| Compound | System | Theory | Remark | Base-10 logarithm of the oxidized-Ru-to-SiO2 uptake rate ratio at 150 °C | Base-10 logarithm of the oxidized-Ru-to-SiO2 uptake rate ratio at 250 °C |
|---|---|---|---|---|---|
| disordered RuO2 layer on Ru(0001), with 3.8 OH per nm² (a model of ruthenium's native oxide) versus amorphous SiO2 with 4.1 OH per nm² | initial uptake of HfCl4 after the inhibitor (dimethylamino)trimethylsilane (100 Pa; a layer with a one-molecule gap in each cell wherever it stays), precursor at 10 Pa | transition-state theory on optB88-vdW//r²SCAN+rVV10 (no better than guessing on published processes) | r2SCAN+rVV10 missed its lab check on sticking probabilities; first steps on ideal surfaces, not a film's selectivity; one patch of a glass that a learned potential made; the slab has a lower form; this approach missed its lab check on selectivity; uptake on SiO2 may be too high; uptake on oxidised Ru is rough | 0.4 | 1.0 |